tetragonal MoSi2(110) ∥ 3C-SiC(111) (Si-terminated) coincidence interface with Ti on an Mo site, one solute atom per 0.71 nm², matched at 4:9 surface cells, rotated by 0.1°, SiC strained by -2% and -2.3%
functional: RPBE
remark: the same calculation in r2SCAN missed its lab check; an idealized interface, with no sites tried inside the SiC
change in Griffith work of interfacial separation per solute atom (Rice-Wang, negative if embrittling), solute on the MoSi2 fracture surface: 0.04 eV